First-principles data

r²SCAN+rVV10 run on vanadium pentafluoride (1 0 0) surface (Pnma, orthorhombic), outermost layer 2 F (out of VF2), subsurface a half layer of F, a half layer of F, V, V (out of VF2), F, 3 F, 3 F, F, VF2, V and 4 F finished: directionally averaged tensile surface stress = 0.0 N/m
DFT (r2SCAN) run on GaTi3N2 (10-10) surface (P63/mmc, hexagonal), outermost layer 0.5 Ga (out of GaTi), subsurface Ti (out of TiN), N (out of TiN), Ga0.5Ti (out of GaTi) and TiN finished: directionally averaged tensile surface stress = 1.9 N/m
DFT (r2SCAN) run on α-Zr2N2S (01-11) surface, outermost layer N, subsurface Zr finished: directionally averaged tensile surface stress = 2.7 N/m
DFT (r2SCAN) run on YAuAl (0 0 1) surface (Pnma, orthorhombic), outermost layer Al, subsurface Au finished: directionally averaged tensile surface stress = 1.5 N/m
DFT (r2SCAN) run on NdBi2O4Cl (0 0 1) surface (P4/mmm, tetragonal), outermost layer a half layer of Cl, subsurface Bi (remark: 4f levels left out) finished: directionally averaged tensile surface stress = 0.0 N/m
DFT (r2SCAN) run on RuB2 (Pmmn), (110) surface, ending in B over Ru finished: directionally averaged tensile surface stress = 1.7 N/m
DFT (r2SCAN) run on arsenopyrite-type RhP2 (P21/c), (010) surface, ending in P over Rh finished: directionally averaged tensile surface stress = 0.4 N/m
DFT (r2SCAN) run on Mg4Ni (I4/m), (100) surface, ending in Mg over Mg finished: directionally averaged tensile surface stress = 1.3 N/m
DFT (r2SCAN) run on BaAg2SnS4 (I222), (010) surface, ending in 2 S over BaAg2Sn finished: directionally averaged tensile surface stress = 0.7 N/m
DFT (r2SCAN) run on Sc5TiZn6 (0 1 0) surface (Cmmm, orthorhombic), outermost layer Sc2Zn2, subsurface ScTiZn2 finished: directionally averaged tensile surface stress = 1.2 N/m
DFT (r2SCAN) run on Pr2TiO5 (1 1 0) surface (Pnma, orthorhombic), outermost layer a half layer of O, subsurface Pr, Pr, Ti, 3 O, 3 O, Ti, Pr, Pr, 4 O and Pr (remark: 4f levels left out) finished: directionally averaged tensile surface stress = 1.0 N/m
DFT (r2SCAN) run on fergusonite LuNbO4 (C2/c), (110) surface, ending in LuO over O finished: directionally averaged tensile surface stress = 1.4 N/m
DFT (r2SCAN) run on Co3Ga (1 1 1) surface (Fm-3m, cubic), outermost layer a half layer of Ga, subsurface Co finished: directionally averaged tensile surface stress = 2.7 N/m
DFT (r2SCAN) run on Rh2CuGe (Fm-3m), (110) surface, ending in Rh2CuGe over Rh2CuGe finished: directionally averaged tensile surface stress = 3.1 N/m
DFT (r2SCAN) run on CuGaSeS (0 1 0) surface (Cc, monoclinic), outermost layer GaSeS, subsurface Cu finished: directionally averaged tensile surface stress = 0.5 N/m
DFT (r2SCAN) run on VPt8 (1 1 0) surface (I4/mmm, tetragonal), outermost layer 3 Pt, subsurface VPt2 finished: directionally averaged tensile surface stress = 2.3 N/m
DFT (r2SCAN) run on SrPd2P2 (1 0 1) surface (I4/mmm, tetragonal), outermost layer a half layer of Sr, subsurface Pd finished: directionally averaged tensile surface stress = 1.3 N/m
DFT (r2SCAN) run on Pd5As (1 1 -1) surface (C2/m, monoclinic), outermost layer a half layer of Pd, subsurface Pd finished: directionally averaged tensile surface stress = 1.6 N/m
r²SCAN+rVV10 run on Sb4(P2Se6)3 (1 0 0) surface (P21/c, monoclinic), outermost layer Se (out of 3 Se), subsurface Sb, P, Se, 2 Se (out of 3 Se) and Se finished: directionally averaged tensile surface stress = 0.3 N/m
DFT (r2SCAN) run on hcp holmium (10-11) surface, outermost layer Ho, subsurface Ho finished: directionally averaged tensile surface stress = 0.5 N/m
DFT (r2SCAN) run on molybdenum diarsenide (1 0 -1) surface (C2/m, monoclinic), outermost layer As, subsurface As and Mo finished: directionally averaged tensile surface stress = 2.2 N/m
DFT (r2SCAN) run on Mg2InGa2 (2 1 0) surface (P4/mbm, tetragonal), outermost layer a half layer of In, subsurface Ga finished: directionally averaged tensile surface stress = 0.9 N/m
DFT (r2SCAN) run on SrCaCu2As2 (0001) surface (P-3m1, trigonal), outermost layer a half layer of Ca, subsurface CuAs (remark: The ionisation energy lies outside the usual range, so it may be wrong) finished: directionally averaged tensile surface stress = -0.2 N/m
DFT (r2SCAN) run on LaRu2B2 (0 0 1) surface (Fddd, orthorhombic), outermost layer Ru, subsurface LaB2 finished: directionally averaged tensile surface stress = 0.8 N/m
DFT (r2SCAN) run on NbNi4P16 (1 1 0) surface (C2/c, monoclinic), outermost layer NiP2, subsurface 2 P finished: directionally averaged tensile surface stress = 1.0 N/m
DFT (r2SCAN) run on ScZr5N6 (1 0 -1) surface (C2/m, monoclinic), outermost layer ScZr5N6, subsurface ScZr5N6 finished: directionally averaged tensile surface stress = 3.6 N/m
DFT (r2SCAN) run on BaAg6F12 (10-11) surface (R-3m, rhombohedral), outermost layer a half layer of BaF2, subsurface F finished: directionally averaged tensile surface stress = 0.8 N/m
DFT (r2SCAN) run on MgCoGe (P4/nmm), (100) surface, ending in MgCoGe over MgCoGe finished: directionally averaged tensile surface stress = 1.4 N/m
r²SCAN+rVV10 run on Ba2GeAs2 (1 1 -1) surface (P21/c, monoclinic), outermost layer As, subsurface Ba finished: directionally averaged tensile surface stress = 0.4 N/m
DFT (r2SCAN) run on BaCaAg (1 0 0) surface (P21/c, monoclinic), outermost layer Ca, subsurface Ag finished: directionally averaged tensile surface stress = 0.4 N/m
DFT (r2SCAN) run on Co5Ni4 (1 0 0) surface (I4/mmm, tetragonal), outermost layer a half layer of CoNi2, subsurface Co2Ni finished: directionally averaged tensile surface stress = 2.1 N/m
DFT (r2SCAN) run on tetragonal scheelite BiVO4 (I41/a), (101) surface, ending in Bi over O finished: directionally averaged tensile surface stress = 0.2 N/m